First-principles data

monoclinic Sc<sub>2</sub>AgP<sub>2</sub>O (C2/m, No. 12) was studied in DFT-r2SCAN, where its average DOS within approximately ±0.4 eV of the Fermi level equals 0.083 states/eV per atom.
Within TM, monoclinic calcium molybdenum oxide CaMo<sub>2</sub>O<sub>5</sub> (P2<sub>1</sub>/m, No. 11) (+3% biaxial (100) strain at constant perpendicular cell length) is found to have an average DOS within approximately ±0.4 eV of the Fermi level of 0.446 states/eV per atom.
rhombohedral Ni-Au-Sn compound Ni<sub>5</sub>AuSn<sub>6</sub> (R-3, No. 148) was studied in vdW-DF-cx, where its average DOS within approximately ±0.4 eV of the Fermi level equals 0.486 states/eV per atom.
Within rVV10, triclinic K<sub>3</sub>Ga<sub>3</sub>SeS<sub>2</sub>Te<sub>3</sub> (P1, No. 1) is found to have an average DOS within approximately ±0.4 eV of the Fermi level of 0.148 states/eV per atom.
Within mBEEF, tetragonal Rh-Al compound Rh<sub>2</sub>Al<sub>3</sub> (I4/mmm, No. 139) is found to have an average DOS within approximately ±0.4 eV of the Fermi level of 0.461 states/eV per atom.
Within DFT-PBEsol, Ba4Ca3ScSb4 (I-42m) (remark: doubtful: the average over energy may be far from the value at the Fermi level itself, and can even change the other way) is found to have an average DOS within approximately ±0.4 eV of the Fermi level of 1.253 states/eV per atom.
Au2B (Pnnm) was studied in DFT-PBEsol, where its average DOS within approximately ±0.4 eV of the Fermi level equals 0.330 states/eV per atom and its frequency of the highest optical mode at Γ in the computed cell equals 539.9 cm-1.
monoclinic Hf-Fe compound HfFe<sub>5</sub> (P2/m, No. 10) was studied in DFT-r2SCAN, where its average DOS within approximately ±0.4 eV of the Fermi level equals 0.748 states/eV per atom, its near-E<sub>F</sub> spin polarization equals -48.76 %, its frequency of the highest optical mode at Γ in the computed cell equals 279.3 cm-1 and its maximum spin magnetic moment on a single atom equals 2.737 μB.
cubic rubidium niobium fluoride RbNbF<sub>3</sub> (Pm-3m, No. 221) was studied in r2SCAN+D3(BJ) (remark: doubtful: a missing or small moment may come from starting with too little spin, or none), where its average DOS within approximately ±0.4 eV of the Fermi level equals 0.952 states/eV per atom.
AlB2-type ScB<sub>2</sub> (P6/mmm, No. 191) was studied in M11-L, where its average DOS within approximately ±0.4 eV of the Fermi level equals 0.291 states/eV per atom.
Within BEEF-vdW, Ta10MoW (C2/m) is found to have an average DOS within approximately ±0.4 eV of the Fermi level of 1.170 states/eV per atom and an enthalpy of mixing ΔH<sub>mix</sub> from the P2/m end members Ta<sub>5</sub>Mo and Ta<sub>5</sub>W of 0.115 meV per atom.
monoclinic La-Pt-Mg compound La<sub>2</sub>Pt<sub>2</sub>Mg (C2/m, No. 12) was studied in DFT (LDA), where its average DOS within approximately ±0.4 eV of the Fermi level equals 0.767 states/eV per atom.
tetragonal Zn-In-Hg-Al compound Zn<sub>2</sub>InHgAl<sub>2</sub> (P4mm, No. 99) was studied in DFT (LDA) (remark: doubtful), where its average DOS within approximately ±0.4 eV of the Fermi level equals 0.330 states/eV per atom.
orthorhombic Cu-Pt compound CuPt (Pmma, No. 51) was studied in DFT-r2SCAN, where its average DOS within approximately ±0.4 eV of the Fermi level equals 0.935 states/eV per atom and its frequency of the highest optical mode at Γ in the computed cell equals 229.0 cm-1.
tetragonal Fe-Pd-Zn compound Fe<sub>2</sub>Pd<sub>3</sub>Zn (P4/mmm, No. 123) was studied in v2-sregTM, where its average DOS within approximately ±0.4 eV of the Fermi level equals 0.602 states/eV per atom, its near-E<sub>F</sub> spin polarization equals -56.69 % and its maximum spin magnetic moment on a single atom equals 3.076 μB.
Within DFT-r2SCAN, trigonal strontium titanium aluminum oxide Sr<sub>3</sub>TiAl<sub>2</sub>O<sub>9</sub> (P-3m1, No. 164) ((0001) in-plane biaxial strain of +0.5%) is found to have an average DOS within approximately ±0.4 eV of the Fermi level of 0.548 states/eV per atom, an E<sub>strained</sub> − E<sub>unstrained</sub> of 0.650 meV per atom and a mean in-plane stress σ<sub>∥</sub> (positive = tensile) of 1.764 GPa.